DFT-r2SCAN predicts that Mg2NiCuGe2 in Ibam has a C44 of 37.1 GPa, a C55 of 53.8 GPa and a C66 of 37.0 GPa. r2SCAN+U predicts that MnInVF6 in C2 has a C44 of 10.0 GPa, a C55 of 9.3 GPa, a C66 of 11.6 GPa, a C15 of 3.1 GPa, a C25 of -4.3 GPa and a C35 of -0.6 GPa. DFT-r2SCAN gives LaRhPt4 in Cmmm a C11 of 288 GPa, a C12 of 144 GPa, a C13 of 131 GPa, a C22 of 284 GPa, a C23 of 129 GPa and a C33 of 376 GPa. DFT-r2SCAN predicts that SrCaRhCu in Amm2 has a C44 of 27.4 GPa, a C55 of 23.3 GPa and a C66 of 21.9 GPa.